DFT results

At the r2SCAN + SOC level, Ac2O2Te [I4/mmm] shows an E_g (r2SCAN+SOC) of 2.37 eV. At the r2SCAN + SOC level, Ba3Al3As5 [R-3c] shows an E_g (r2SCAN+SOC) of 1.65 eV. According to r2SCAN + SOC, C12H19NO4 [#4] has an E_g (r2SCAN+SOC) of 4.63 eV. According to r2SCAN + SOC, In6IBr5 [C2/m] has an E_g (r2SCAN+SOC) of 0.87 eV. According to r2SCAN + SOC, K2PdTe3O12 [R-3m] has an E_g (r2SCAN+SOC) of 1.70 eV. At the r2SCAN + SOC level, BiPbBS4 [#4] shows an E_g (r2SCAN+SOC) of 1.77 eV. At the r2SCAN + SOC level, pyrite-type cobalt phosphosulfide shows an E_g (r2SCAN+SOC) of 1.40 eV. Measurements on CoPS (pyrite-type derivative, tetragonal) find a band gap of 0.4 eV (298 K). According to r2SCAN + SOC, U3NiCs2O12 [#166] has an E_g (r2SCAN+SOC) of 1.05 eV. At the r2SCAN + SOC level, RhSbBr6 [C2] shows an E_g (r2SCAN+SOC) of 1.02 eV. According to r2SCAN + SOC, TiNiLi4O6 [#5] has an E_g (r2SCAN+SOC) of 1.83 eV. At the r2SCAN + SOC level, C4H6FN3Zn [#122] shows an E_g (r2SCAN+SOC) of 5.19 eV. At the r2SCAN + SOC level, MoO2IBr [#9] shows an E_g (r2SCAN+SOC) of 0.47 eV.